{"formula": "Zr3S5Te", "sg": "P3m1", "case": "at 1.5 GPa", "xc": "r2SCAN+D3(BJ)", "volume [Å³/atom]": 23.0}
{"formula": "Heusler AlCo2Ti", "sg": "Fm-3m, No. 225", "case": "(001)-plane biaxial strain: +2.4%", "xc": "EAM (force field)", "volume [Å³/atom]": 13.9}
{"formula": "SrAu2Zn2", "sg": "I4/mmm", "xc": "MACE-MPA-0 (machine-learned potential)", "volume [Å³/atom]": 22.1}
{"formula": "InZnAgSeS2", "sg": "P1, No. 1", "xc": "SevenNet-0+D3(BJ) (machine-learned potential)", "volume [Å³/atom]": 23.6}